Computed values

DFT (PBEsol) predicts that MgSiPSb (No. 9) has a volume of 24.8 Å^3/atom.
r2SCAN meta-GGA predicts that YScCu2O2Te2 (P4mm) has a static εr of 27.7.
r2SCAN meta-GGA gives Ti₂RhAl₈ (No. 123) a D(E) averaged from about 0.4 eV below to about 0.4 eV above EF of 0.422 states/eV per atom.
DFT (PBEsol) gives ZrGeO₄ (No. 65) (-2.25% strain along [100], no Poisson relaxation) a ΔE vs. the undeformed cell of 8.273 meV per atom and a σ_uniaxial (tensile > 0) of -10.71 GPa.
r2SCAN+D3(BJ) predicts that La₃N₂ (No. 166) (remark: without LO-TO splitting) has a highest phonon wavenumber at q = 0 (without LO–TO splitting) of 335 cm⁻¹.
DFT (PBEsol) predicts that CdGaAlSe3Te (P1) has a volume of 26.9 Å^3/atom.
r2SCAN meta-GGA gives Hf₄RhAu (No. 123) a D(E) averaged from about 0.2 eV below to about 0.2 eV above EF of 0.520 states/eV per atom, an orientationally averaged unscreened plasma frequency of 3.918 eV, an ωp (basal plane) of 4.434 eV, a Drude plasma energy ħω_p along the c axis of 2.591 eV, a direction-averaged ρλ of 16.04 10⁻¹⁶ Ω m² and a ρ0λ within the basal plane of 12.50 10⁻¹⁶ Ω m².
PET-OMAD-S (machine-learned potential) gives ordered CuIn₀.₅Al₀.₅S₂ (No. 121) a volume of 19.3 Å^3/atom.
r2SCAN meta-GGA predicts that SrSnSeO6 (P312) (remark: doubtful) has a hole effective mass (harmonic mean over directions) of 4.741 m₀.
DFT (PBEsol) predicts that Ba₂ZrSnO₆ (No. 225) (at 2 GPa) (remark: without LO-TO splitting) has a highest phonon wavenumber at q = 0 (without LO–TO splitting) of 782 cm⁻¹.
DFT (PBEsol) predicts that TiGaAl (P-6m2) (on the lattice of ScGaAl) has a theoretical Eg of 0.00 eV.
r2SCAN+D3(BJ) predicts that YSeI (No. 59) (biaxially strained by -3% in the (001) plane, cell otherwise fixed) has a ΔE vs. the undeformed cell of 20.40 meV per atom and a mean in-plane normal stress in the tension-positive convention of -3.313 GPa.
SCAN gives Ba₃AlO₅ (No. 140) a D(E) averaged from about 0.4 eV below to about 0.4 eV above EF of 0.786 states/eV per atom.
PET-OMAD-S (machine-learned potential) predicts that TaWSi₂C₄ (No. 156) has a modulus of rigidity (Hill average) of 83.49 GPa, a Young's modulus (Voigt–Reuss–Hill average) of 222.3 GPa, a c11 of 353.8 GPa, a c12 of 126.4 GPa, a c13 of 147.4 GPa and a c33 of 441.2 GPa.
r2SCAN meta-GGA predicts that TaZnAl2 (I-4m2) has a ρ0λ within the basal plane of 15.98 10⁻¹⁶ Ω m² and a bulk resistivity × MFP, c direction of 14.68 10⁻¹⁶ Ω m².
HSE06 hybrid DFT gives ordered YCoSi₀.₅Ge₀.₅ (No. 74) a polycrystalline shear wave velocity of 3.311 km s⁻¹ and a θD from the mean sound velocity of 418.0 K.